Computed values

Al₄S₄BrClI₂ (space group P1) by rVV10 -> polycrystalline shear modulus in the Voigt-Reuss-Hill approximation 8.48 GPa, aggregate Young's modulus Y (VRH) 21.77 GPa, Poisson's ratio νH in the Hill approximation 0.283
HgCd₂Mg₂Te₅ (space group R3m), -2.4% biaxial strain in the (0001) plane by r²SCAN+SOC -> theoretical electronic band gap 0.73 eV